Compound	Space group	System	Method	Remark	Enthalpy of formation [eV per atom]	lab value
intermetallic Pt<sub>2</sub>NiAg	P4/mmm	-	optPBE-vdW	doubtful: it includes the strain energy of another functional's geometry	0.00	-
intermetallic AuIn	Cmcm	-	GGA-PBEsol	-	-0.24	AuIn (phase not stated): formation enthalpy = -10.8 kcal/mol (298.15 K)
Ca2MgS3	Immm	-	GGA-PBEsol	-	-1.94	-
BeZnS<sub>2</sub> (beryllium zinc sulfide)	Pna2<sub>1</sub>	-	GGA-PBEsol	-	-0.96	-
Ti<sub>5</sub>PdSb<sub>2</sub> (titanium palladium antimonide)	I4/mcm	-	r²SCAN+SOC	doubtful: it includes the strain energy of another functional's geometry	-0.54	-
ordered V<sub>3</sub>Te<sub>0.5</sub>Se<sub>0.5</sub>	Pm-3	-	HSE	-	-0.32	-
intermetallic V<sub>3</sub>Cr<sub>2</sub>	I4/mmm	-	r²SCAN	-	0.03	-
intermetallic Ba<sub>3</sub>CaMg	Cmcm	-	MACE-MPA-0 (machine-learned potential)	-	0.04	-
ordered Ba<sub>0.5</sub>Sr<sub>0.25</sub>Ca<sub>0.25</sub>	P4mm	-	r²SCAN	-	0.02	-
Zr6GeBi2	P-62m	-	HSE	doubtful: it includes the strain energy of another functional's geometry	-0.64	-
ordered MoS<sub>1.4</sub>Se<sub>0.2</sub>Te<sub>0.4</sub>	Cm	sheet, 1L	r²SCAN+rVV10+SOC	doubtful: it includes the strain energy of another functional's geometry	-0.80	-
LaIrAs<sub>2</sub> (lanthanum iridium arsenide)	R-3m	-	optB88-vdW	doubtful: it includes the strain energy of another functional's geometry	-0.83	-
Ga2Al2PSb2As	Pmm2	-	GGA-PBEsol	-	-0.22	-
intermetallic Nb<sub>3</sub>W<sub>3</sub>Ga<sub>2</sub>	R32	-	LDA	doubtful: it includes the strain energy of another functional's geometry	-0.09	-
Nb<sub>3</sub>Te<sub>5</sub>Se	Cm	-	vdW-DF3-opt2	doubtful: it includes the strain energy of another functional's geometry	-0.49	-
ordered Mg<sub>0.25</sub>Zn<sub>0.75</sub>S<sub>0.25</sub>Te<sub>0.75</sub>	Pm	-	GGA-PBEsol	-	-0.56	-
BaIr	P63/mmc	-	HSE	doubtful: it includes the strain energy of another functional's geometry	-0.23	-
beta-MgMoO4	C2/m	-	r²SCAN	-	-2.49	formation enthalpy = -329.9 kcal/mol (298 K)
Ca2MnN3	P-1	-	r²SCAN	doubtful	-0.97	-
MgZnHfO<sub>4</sub> (magnesium zinc hafnium oxide)	Cm	-	MS-B86bl	-	-2.54	-
intermetallic Cr<sub>4</sub>Al	I4/m	-	r²SCAN	doubtful: it includes the strain energy of another functional's geometry	0.14	-
intermetallic NiCu<sub>5</sub>Al<sub>4</sub>	Cm	-	HSE	doubtful: it includes the strain energy of another functional's geometry	-0.22	-
LaVN2	P3121	-	PET-OMat-S (machine-learned potential)	-	-1.27	-
BaPb<sub>2</sub>Sc<sub>4</sub>O<sub>9</sub> (barium lead scandium oxide)	R-3m	-	HSE	-	-2.92	-